{"formula": "K4SiGeP4", "sg": "I222", "case": "+1% uniaxial strain along [001]", "xc": "DFT (r2SCAN)", "static dielectric constant": 9.5}